{"compound": "surface formed when 8.5 Br atoms per nm² are added to clean Si(100) with p(2×2) dimer buckling", "system": "recoil ejection of Br from the surface, kick along the outward normal to the Br atom, which has 1 Br-Si bond to the surface and is outermost, 1.18 nm² cell at 0 K", "method": "r2SCAN meta-GGA", "remark": "this method missed its lab check on differences between elements' cohesive energies", "neutral Br removal energy at frozen geometry [eV]": 3.56}